Simulation summary

orthorhombic VTa₂C₃ in Immm, No. 71 by DFT (PBE) -> formation energy from the elements -0.57 eV atom⁻¹
monoclinic CoRuSi₂ in P2₁, No. 4 by PET-OMat-S (machine-learned potential) -> Hill shear modulus 94.41 GPa, polycrystalline Young's modulus (Hill) 245.3 GPa, Hill-averaged Poisson ratio 0.299, isotropic aggregate VP 6.672 km/s, aggregate shear-wave velocity VS 3.572 km/s, θD^el 517.0 K
rock salt scandium mononitride, (110) face, film thickness 16.0 Å by r²SCAN+rVV10 -> E_vac − E_VBM 3.53 eV
trigonal ZnCdO₂ in P3m1, No. 156, (11-20) face, film thickness 8.4 Å by DFT (PBEsol) -> E_vac − E_VBM 5.76 eV
Sn₄SO₃, ultrathin sheet by SevenNet-0 (machine-learned potential) (remark: doubtful: the cell and its end members may not have kept one structure) -> mixing energy relative to isostructural SnO and SnS sheets 95.29 meV/atom
monoclinic Fe₂CdSrBa₂O₆ in C2/m, No. 12 by SevenNet-l3i5 (machine-learned potential) -> V/N 16.2 Å³ per atom
B33 ZrNi in Cmcm, (001) surface, 8.1 Å film by PW91 -> E_surf 2.09 J m-2
L1₁-ordered CuPt, (10-10) face, film thickness 6.3 Å by DFT (PBE) -> E_surf 1.79 J m-2
triclinic MnSb₂F₁₂ in P-1, No. 2 by LAK -> net magnetization 0.33 Bohr magnetons per atom
wurtzite indium(III) antimonide in P6₃mc, No. 186, (10-10) face, film thickness 15.9 Å by DFT (r2SCAN) (remark: doubtful: it includes the strain energy of another functional's geometry) -> E_surf 0.39 J m-2
trigonal Hg₂MgN₂ in P-3m1, No. 164, neutral Hg vacancy, simulation box of 35 atoms by MS2 -> D(E) averaged from about 0.4 eV below to about 0.4 eV above EF 0.407 states/eV per atom
tetragonal RhLaGe₃ in I4mm, No. 107, (100) face, film thickness 8.8 Å by DFT (PBEsol) -> E_vac − EF 4.13 eV
tetragonal NbTaAs₂O₁₀ in P4mm, No. 99 by SevenNet-0 (machine-learned potential) -> Hill shear modulus 51.03 GPa, polycrystalline Young's modulus (Hill) 131.7 GPa, maximum zone-centre vibrational frequency of the computational cell 948.9 cm-1
rhombohedral yttrium monoaluminate in R32, No. 155, N substituting for O (next to 2 Al and 2 Y), x_N = 16.7% by DFT (r2SCAN) -> calculated width of the largest electronic gap close to EF 2.573 eV, calculated HOMO-LUMO gap 1.086 eV
tetragonal TiHfSr₂O₆ in I4/m, No. 87, (100) face, film thickness 5.5 Å by DFT-LDA -> E_vac − E_VBM 5.69 eV
trigonal Al₃GaIn₂P₆ in P31m, No. 157 by PBE+D3(BJ) (remark: doubtful: it includes the strain energy of another functional's geometry) -> ΔE_mix vs. P3m1 GaAlP₂ and P3m1 InAlP₂ -4.954 meV/atom
trigonal GaInSbAs in P3m1, No. 156 by DFT (PBEsol) -> V/N 28.5 Å³ per atom
C54 titanium disilicide in Fddd, No. 70, (010) face, film thickness 10.2 Å by DFT (PBEsol) -> average nearest-neighbor distance 2.503 Å, film thickness measured between the outermost atomic centers 9.243 Å, shortest nearest-neighbor distance 2.479 Å
orthorhombic Ti₂CSi in Pmn2₁, No. 31 by PET-OMat-S (machine-learned potential) -> Hill shear modulus 90.18 GPa, polycrystalline Young's modulus (Hill) 227.6 GPa, Hill-averaged Poisson ratio 0.262, isotropic aggregate VP 7.805 km/s, aggregate shear-wave velocity VS 4.431 km/s, θD^el 635.8 K
hexagonal AuPtBa₂As₂ in P-6m2, No. 187 by DFT (PBEsol) -> bulk modulus B0 68 GPa
Sn4S5Se3 in R3m by DFT-LDA -> CBM effective mass 0.31 m₀
hexagonal TiHfN₂ in P-6m2, No. 187, (11-20) face, film thickness 7.6 Å by DFT (PBEsol) -> D(E) averaged from about 0.2 eV below to about 0.2 eV above EF 0.613 states/eV per atom
Ti₂CSn MAX phase in P6₃/mmc, No. 194, neutral interstitial H, simulation box of 32 atoms by AM05 -> D(E) averaged from about 0.4 eV below to about 0.4 eV above EF 0.471 states/eV per atom
orthorhombic Bi₂HgSrBa in Ima2, No. 46 by PBE+D3 -> V/N 38.6 Å³ per atom
tetragonal Si₃Ge in P-4m2, No. 115, As substituting for Si (next to 2 Ge and 2 Si), sublattice concentration 1/24 by DFT (PBE) (remark: doubtful: it includes the strain energy of another functional's geometry) -> energy of substitution 0.50 eV
trigonal ZnPbSSe in P3m1, No. 156, (11-20) face, film thickness 5.9 Å by DFT-LDA (remark: doubtful: the cells may differ in a second way, such as a distortion that only some of them made, so their differences needn't come from the stated change) -> E_vac − E_VBM 5.44 eV
cubic AlNiMnSi in F-43m, No. 216 by DFT (PBEsol) -> calculated bandgap energy 0.00 eV
Nb2WMoSe8 in Pmm2, neutral Nb vacancy (site 2 of 2), 24-atom cell by DFT-LDA -> D(E) averaged from about 0.4 eV below to about 0.4 eV above EF 0.290 states/eV per atom
monoclinic Al₅Zn₂ in C2/m, No. 12, Hg substituting for Zn, sublattice concentration 1/10 by r²SCAN+rVV10 (remark: doubtful: it includes the strain energy of another functional's geometry) -> energy of substitution 0.50 eV
TiAsI in P3m1 by rev-vdW-DF2 -> a 3.742 Å, lattice constant c 6.242 Å, ρ_calc 5.479 g/cc, average nearest-neighbor distance 2.634 Å, average interlayer spacing 6.242 Å
cubic Zn₃CaF₈ in Pm-3m, No. 221 by SevenNet-0 (machine-learned potential) (remark: doubtful: the cell and its end members may not have kept one structure) -> ΔE_mix vs. Fm-3m CaF₂ and Fm-3m ZnF₂ 29.95 meV/atom
orthorhombic copper disulphide in Pnnm, No. 58, (100) face, film thickness 11.8 Å by DFT (PBEsol) (remark: doubtful: it includes the strain energy of another functional's geometry) -> E_surf 0.59 J m-2